{"formula": "Al4Au8Y", "sg": "C2/m, monoclinic", "xc": "MS1", "density of states within about 0.4 eV of the Fermi energy [states/eV per atom]": 0.327}
{"formula": "Ti2TaC3", "sg": "P-3m1, trigonal", "case": "C-site B (next to 3 Ta and 3 Ti), 1 out of 12", "xc": "optPBE-vdW", "density of states within about 0.4 eV of the Fermi energy [states/eV per atom]": 0.253}